Calculated properties

| crystal | case | method | remark | reaction energy ΔE for taking up the ligand [eV] |
|---|---|---|---|---|
| fluorinated m-ZrO2(-111), F areal density 18.0 × 10¹⁴ cm⁻² | reaction Zr(hfac)2* + F* + Hhfac(g) → Zr(hfac)3* + HF(g) at a top Zr atom (originally bonded to 6 F; already out on the surface, 6.4 Å from its lattice site), on a reconstructed surface, cell area 1.33 nm² | RPBE//r2SCAN+rVV10 | not checked against measurements; crowded by its periodic images; the surface has many rebuilt forms, and lower ones may exist; the surface is metastable, as it has a lower form | 1.26 |
| α-AlF3(01-12) plus one AlF3 unit | reaction Al* + F* + H2O(g) → Al(OH)* + HF(g) at the added Al atom (originally bonded to 5 F), A = 1.92 nm² per surface cell | r2SCAN+rVV10 | not checked against measurements | 0.08 |